DFT results

NaTl-type CdLi (Fd-3m), (111) surface plane, 11.5 Å film by BLYP -> DOS within ~0.2 eV of EF 0.459 states/eV per atom
Al6P4SbAs (Cm) by DFT-PBEsol -> smallest interatomic separation 2.359 Å
CdSe2O5 (C2/c), (001) surface plane, 13.1 Å film by CHGNet 0.3.0+D3(BJ) (machine-learned potential) -> surface energy 0.3 J m-2
Al3Ga2As3Sb2 (Cm), (010) surface plane, 6.3 Å film by PET-OMAD-S (machine-learned potential) -> surface energy 0.6 J m-2